## hexagonal Rb$_{6}$VP$_{4}$ (P6$_{3}$mc)
r2SCAN+rVV10 results
nearest-neighbour bond length d(V–P): 2.26 Å
nearest-neighbour bond length d(Rb–P): 3.36 Å